Computed values

crystal; space group; case; theory; remark; electron work function [eV]
Rh8Nb(100) slab; I4/mmm, #139; 8.1 Å film; HSE06 hybrid DFT; -; 4.25
GaNiV(11-20) slab; P6_3/mmc, #194; 4.1 Å film; HSEsol+SOC; -; 4.95
trinickel aluminide(100) slab; Pmmn, #59; 8.1 Å film; HSE12s; -; 4.78
Ni5CoRh4(110) slab; C2/m, #12; 10.5 Å film; r2SCAN meta-GGA; -; 4.60
Hg2U(10-10) slab; P6/mmm, #191; 8.8 Å film; HSE06 hybrid DFT; -; 4.39
Al3CuSc2YGe2(110) slab; Amm2, #38; 7.6 Å film; r2SCAN meta-GGA; -; 3.68
RuTa2(001) slab; I4/mmm, #139; 14.5 Å film; HISS+SOC; -; 4.24
GaNiYb(001) slab; Pnma, #62; 14.7 Å film; HSEsol; -; 2.56
orthorhombic CoSe2; Pnnm; (010) surface, 14.3 Å film; HSE06 hybrid DFT; -; 5.29
Ta2Co; I4/mcm; (100) surface, 6.1 Å film; r2SCAN meta-GGA; -; 3.50
Ga3NPAs; Imm2; (010) surface, 5.5 Å film; DFT (PBEsol); -; 4.82
1T-titanium disulphide; P-3m1, #164; two-dimensional crystal, 3 layers; DFT-LDA; doubtful; 6.05
AlHf2(100) slab; I4/mcm, #140; 10.1 Å film; DFT (PBEsol); -; 3.41
Cu3Ag7(110) slab; P4/mmm, #123; 8.1 Å film; optB88-vdW; -; 4.37
FrAgF5; C2/m; (100) surface, 8.9 Å film; HSE06 hybrid DFT; -; 9.04
Ta3W2C5; Immm; (010) surface, 8.8 Å film; r²SCAN+D3(BJ); -; 3.85